First-principles data

When ordered MgGe0.5Si0.5N2 (I-4) is calculated with LDA+SOC, the calculated Eg is 3.43 eV.
We ran HSE on HfTiIr2Cu2Ga2 (P-4m2) and found that its formation energy per atom is -0.63 eV/atom.
We ran PET-OMat-S (machine-learned potential) on TiAs2 (P6422) (remark: without LO-TO splitting) and found that its highest-frequency Γ mode without LO–TO splitting is 230 cm^-1.
When SrSnSO6 (P312) is calculated with vdW-DF2 (remark: without LO-TO splitting), the highest-frequency Γ mode without LO–TO splitting is 678 cm^-1.